Simulation summary

| crystal | space group | system | functional | ΔE_f [eV/atom] |
|---|---|---|---|---|
| Cr2Be | I4/mcm | - | r2SCAN | 0.14 |
| NiB3 | Pnma | - | r2SCAN | 0.20 |
| RbPaS3 | Cmcm | - | HSEsol | -1.74 |
| RuSF2 | P21/c | - | r2SCAN+rVV10 | -1.35 |
| NaFeS2 | I-42d | - | r2SCAN | -0.91 |
| WB2 (tungsten diboride) | R-3m | - | r2SCAN | -0.35 |
| Cu2NiWO5 | C2 | - | r2SCAN+U | -1.36 |
| Cu2TiS3 | Cc | no spin | r2SCAN+rVV10 | -0.88 |
| BaBiCuF7 | P-1 | - | r2SCAN | -2.83 |
| BiScSe3 | P21/m | - | r2SCAN+rVV10 | -1.17 |
| BaLaO2 | P21/m | - | r2SCAN | -2.96 |
| Bi2MnSnS6 | C2/m | - | r2SCAN+rVV10 | -0.57 |